Calculated properties

At the r²SCAN level, AgCu5 (P-62m) shows a ΔHf of 0.1 eV/atom.

According to LDA, LiIBr2 (P6_3/mmc, hexagonal) has a ΔHf of -1.2 eV/atom.